| compound | space group | case | functional | remark | work function φ [eV] |
|---|---|---|---|---|---|
| VMo<sub>2</sub> | Cmcm | (010) surface plane, 6.5 Å thin film | DFT-PBEsol | - | 4.75 |
| ZrGe | Pnma | (001) surface plane, 8.1 Å thin film | DFT-HSE06 | - | 3.77 |
| Sr<sub>2</sub>IrNiO<sub>6</sub> | I4/m | (100) surface plane, 8.2 Å thin film | DFT (LDA) | doubtful | 5.28 |
| Sc<sub>2</sub>ZrAl<sub>5</sub> | I4/mmm | (100) surface plane, 10.2 Å thin film | DFT-r2SCAN | - | 3.82 |
| LaPdSb<sub>2</sub> | P4/nmm | (100) surface plane, 8.9 Å thin film | HSEsol | - | 3.85 |
| Zr3Ir | I-42m | (101) surface, 12.5 Å film | DFT-HSE06 | - | 3.80 |
| RhPtPd<sub>4</sub> | - | (001) slab, ≈13-Å-thick layer, indices in the ordered crystal's lattice basis | DFT-PBEsol | - | 5.01 |
| Ti<sub>2</sub>ZnGe<sub>3</sub> | - | (110) slab, thickness: approx. 8 Å, indexing: ordered cell, substitution: Hf for outermost Ti | HISS | - | 4.07 |
| TaPdNiTe<sub>3</sub> | P2<sub>1</sub>/m | two-dimensional (2D) nanosheet, 2L | r2SCAN+D3(BJ) | - | 4.67 |
| Nb<sub>2</sub>V<sub>3</sub>Mo<sub>2</sub> | R-3m | (10-11) surface plane, 7.5 Å thin film | DFT-PBEsol | - | 3.83 |
| Ba<sub>2</sub>La<sub>4</sub>As<sub>3</sub>N<sub>2</sub> | I4/mmm | (101) surface plane, 4.8 Å thin film | vdW-DF3-opt2 | - | 2.42 |
| CaMgBi | - | (100) slab, ≈9-Å-thick layer, indices in the ordered crystal's lattice basis | DFT-HSE06 | doubtful: this k-mesh is coarse for a metal | 3.66 |
| PdAu<sub>2</sub>In | I-4m2 | (100) surface plane, 4.1 Å thin film | DFT-PBEsol | - | 4.80 |
| TaNbC2 | R3m | (11-20) surface, 7.7 Å film | DFT-r2SCAN | - | 3.95 |
| LaZn3Al | I4mm | (100) surface, 4.3 Å film | DFT-PBEsol | - | 3.90 |
| La3Pt2Si4 | C2/m | (110) surface, 7.8 Å film | OFR2 | - | 3.38 |
| LaCoNiP2 | I-4m2 | (100) surface, 7.6 Å film | DFT-HSE06 | doubtful | 3.96 |
| ZrInSn2 | P4/mmm | (110) surface, 5.5 Å film | mBEEF | - | 4.41 |
| Y<sub>3</sub>NiAl<sub>3</sub>Ge<sub>2</sub> | P-62m | (10-10) surface plane, 6.0 Å thin film | GAM | - | 3.27 |
| Co2AuCuSn4 | P-3m1 | (10-10) surface, 3.5 Å film | DFT-r2SCAN | - | 4.59 |
| Y3Cu | P4/mmm | (110) surface, 7.3 Å film | DFT-r2SCAN | - | 2.93 |
| HfZr<sub>4</sub>Zn | P4/mmm | (101) surface plane, 12.2 Å thin film | DFT-r2SCAN | - | 3.36 |
| NbNi<sub>3</sub> | P6<sub>3</sub>/mmc | (0001) surface plane, 6.4 Å thin film | DFT-HSE06 | - | 4.89 |
| ZrCd<sub>3</sub> | Pm-3m | (111) surface plane, 15.0 Å thin film | DFT (LDA) | - | 4.14 |